DFT results

| formula | space group | case | theory | remark | result |
|---|---|---|---|---|---|
| (010) In$_5$Ag surface | Cmmm, No. 65 | 6.5 Å slab | DFT (LDA) | - | work function 4.40 eV |
| ReSSe | I$\bar{4}$m2, No. 119 | neutral Re vacancy (VRe), 24 atoms per supercell | EV93 | - | calculated gap between filled and empty levels 0.000 eV |
| Ba2CaTaO6 | C2/m | neutral Ba interstitial, 30-atom cell | AM05 | - | density of states within about 0.4 eV of the Fermi level 0.536 states/eV per atom |
| In$_4$AgCu$_3$ZrHf$_3$Mg$_4$ | R3m, No. 160 | - | BEEF-vdW | doubtful: it includes the strain energy of another functional's geometry | formation energy -0.01 eV per atom |
| Al$_2$CuSe$_4$ | I$\bar{4}$2m, No. 121 | - | r2SCAN+SOC | - | density of states within about 0.2 eV of the Fermi level 0.574 states/eV per atom |
| MoZr$_5$ | P4/mmm, No. 123 | Ta substituting for Zr (TaZr) (next to 4 Mo and 9 Zr), on 1 of 20 sublattice sites | DFT (LDA) | - | density of states within about 0.4 eV of the Fermi level 1.479 states/eV per atom |
| BeHg3Zn2Te6 | Cm | - | hybrid DFT (HSE06) | - | calculated widest gap near the Fermi level 1.036 eV; calculated gap between filled and empty levels 1.036 eV |
| (010) Mg$_5$SSe$_4$ surface | Immm, No. 71 | 5.4 Å slab | DFT (r2SCAN) | - | ionization potential 5.69 eV |